Simulation summary

Crystal	Space group	Case	Theory	Remark	Net moment [μB per atom]
Mn4S2TeSe	P-6m2	-	DFT-PBE	not the ground state	1.92
CaLa2CrO6	R-3, no. 148	-	revPBE	-	0.20
Ge2Ni2O5	P-3m1, no. 164	-	rev-vdW-DF2	-	0.25
MnTi2SnO6	R3, no. 146	-	DFT-r2SCAN	-	0.50
Na3Mn2PdO6	C2/m, no. 12	-	PBE+U	-	0.75
MnFePt6	P4/mmm, no. 123	-	revTPSS	-	1.12
Fe2PO5	Imma, no. 74	-	DFT-r2SCAN	-	0.00
CuRh2O4	Fd-3m	-0.5% biaxial strain in the (001) plane	revPBE	-	0.00